First-principles data

With r²SCAN, we obtain for scheelite-type GdAsO$_4$ a bulk modulus of 155 GPa. With r²SCAN, we obtain for Au$_3$Rh$_3$Sc$_2$ [Pmmm, no. 47] a bulk modulus of 173 GPa. With r2SCAN+rVV10, we obtain for Y$_4$Ba$_3$O$_9$ [R32, no. 155] a bulk modulus of 113 GPa. Calculations on SnPd$_3$Ba [Imma, no. 74] with r2SCAN+rVV10 yield a bulk modulus of 72 GPa.